[WC] Heusler ScCu2In [Fm-3m], (110) slab, 4.5 Å slab (remark: doubtful: it includes the strain energy of another functional's geometry): surface energy = 1.62 J/m2
[DFT (PBEsol)] tungsten, (111) surface slab, thickness of about 7 Å, with substitution of the outermost W by Ag: work function = 4.31 eV